Calculated properties

C_O point defect close to the interface of amorphous HfO2 on amorphous InGa3Zn2O8, 1.9 Å deep in a-InGa3Zn2O8, measured from interface 1 / r2SCAN (remark: one site in one model; a metastable level in HSE06; the glass itself may hold the carrier; includes a wider rearrangement of the stack; the same calculation in HSE06 missed its lab check) / defect level (+3/+2) above E_V of a-InGa3Zn2O8 1.59 eV / defect level (+1/0) above E_V of a-InGa3Zn2O8 1.62 eV
C on O's site with added H near the interface of amorphous Al2O3 on amorphous InGa3Zn2O8, 5.9 Å into the amorphous InGa3Zn2O8 from interface 1 / HISS (remark: one site in one model; a metastable level in HSE06; the glass itself may hold the carrier; the same calculation in HSE06 missed its lab check) / defect level (+2/+1) above E_V of a-InGa3Zn2O8 2.99 eV